Within r2SCAN+rVV10, a C atom (in C3H8N; bonded to 3 H and C) of reacted Zr(NEtMe)4 (split into C9H24N3Zr (on O and Si) and C3H8N (on Si)) on dried non-crystalline SiO2 with strained, surface-exposed Si and free OH at an areal density of 1.4 nm⁻² (at a coverage of 0.69/nm²) (remark: one small patch, and a learned potential made the glass; the surface is metastable, as it has a lower form; other products may be lower) is found to have a bond length C-H of 1.09 Å, a bond length C-C of 1.52 Å and a height above the adsorbate-free surface's top heavy atom of 1.8 Å. C on Si's site next to interstitial H in diamond cubic Si in Fd-3m (charge +1, C3v symmetry) was studied in RPBE at r2SCAN's lattice, where its bond length C-H (at the defect, 64-site cell) equals 1.119 Å.